First-principles data

When NH₂NH(ads) on Ru(0001) with an initial EtCp coverage of 1.3 per nm² (cell cross-section 1.59 nm^2) is calculated with optB88-vdW//rev-vdW-DF2 (remark: the same calculation in rev-vdW-DF2 missed its lab check on clean surfaces; the clean surface's cell may differ in width), the change in E_ads with respect to the pristine surface (positive = less strongly bound) is 0.22 eV.
We ran optB88-vdW//rev-vdW-DF2 on H* on Si-precovered, Co/Si-terminated CoSi(100) (12.8 Si*/nm²) (cell cross-section 1.56 nm^2) (remark: the same calculation in rev-vdW-DF2 missed its lab check on clean surfaces; the clean surface's cell may differ in width) and found that its change in E_ads with respect to the pristine surface (positive = less strongly bound) is -0.43 eV.